Simulation summary

DFT (PBEsol) run on interstitial F at the Σ3 (112)[1-10] symmetric tilt grain boundary in L12 Al3Sc, areal solute density 0.61 atoms/nm² (remark: not checked against measurements) finished: segregation energy from the same sort of site in bulk Al3Sc (negative if bound) at the most stable site = -1.03 eV